{"compound": "Al-substituted diamond (Fd-3m, Al/(Al+C) = 1.56%, Al content 2.8×10²¹ cm⁻³)", "system": "periodic neutral impurities, r2SCAN lattice of the undoped host, spin-orbit coupling neglected", "method": "DFT (r2SCAN)", "remark": "not checked against measurements; its carriers are neither clearly free nor bound", "shift of the conduction band edge on doping (aligned at the host's cores) [eV]": 0.079, "spectral weight kept by the conduction band edge [%]": 93, "share of the conduction band edge on Al [%]": 2.2, "spin splitting of the conduction band edge (minority minus majority) [eV]": 0.005}
{"compound": "BP (F-43m) with Cd on 6.25% of the B sites (2.7×10²¹ cm⁻³)", "system": "periodic array of neutral dopants, at the undoped r2SCAN lattice, no spin-orbit coupling", "method": "TASK on r2SCAN geometries", "remark": "not checked against measurements; its carriers are neither clearly free nor bound", "shift of the conduction band edge on doping (aligned at the host's cores) [eV]": 0.213, "spectral weight kept by the conduction band edge [%]": 89, "share of the conduction band edge on Cd [%]": 5.7}
{"compound": "3C-SiC (space group F-43m) doped with 1.5×10²¹ cm⁻³ Be occupying 3.12% of the C sites", "system": "regular array of uncharged dopant atoms, r2SCAN-optimized cell of the undoped host, site point group -42m, spin-orbit effects omitted", "method": "HSE06 on r2SCAN geometries", "remark": "not checked against measurements; another form is close in energy, and other methods may prefer it", "shift of the conduction band edge on doping (aligned at the host's cores) [eV]": 0.101, "spectral weight kept by the conduction band edge [%]": 96, "share of the conduction band edge on Be [%]": 1.8, "spin splitting of the conduction band edge (minority minus majority) [eV]": 0.045}
{"compound": "4H-SiC (P63mc) with Zn on 1.56% of the Si sites (7.6×10²⁰ cm⁻³)", "system": "periodic array of neutral dopants, site beside 4 C (hexagonal), at the undoped r2SCAN lattice, site symmetry 3m, no spin-orbit coupling", "method": "DFT (r2SCAN)", "remark": "not checked against measurements; another form is close in energy, and other methods may prefer it", "shift of the conduction band edge on doping (aligned at the host's cores) [eV]": 0.072, "spectral weight kept by the conduction band edge [%]": 98, "share of the conduction band edge on Zn [%]": 0.5, "spin splitting of the conduction band edge (minority minus majority) [eV]": 0.014}